Simulation summary

gaseous VH(NHMe)3⁺, singlet, cation of: hydridotris(methylamido)vanadium by ωB97X-D3(BJ) => Hirshfeld charge on the V atom 0.52 e, Hirshfeld charge on the lone H on the central V -0.06 e, Hirshfeld charge on each methylamido ligand 0.18 e
gaseous V(O)Et3⁺, doublet, rearranged, cation of: triethyloxovanadium by ωB97X-D3(BJ) => Hirshfeld charge on the V atom 0.47 e, Hirshfeld charge on the O atom -0.25 e, Hirshfeld spin population on the V atom 1.03, Hirshfeld spin population on the O atom -0.09